{"formula": "BaPbAl4S8", "sg": "P422", "xc": "HSE06", "excess enthalpy over a mechanical mixture of P4/nbm BaAl2S4 and P4/nbm PbAl2S4 [meV per atom]": 4.748}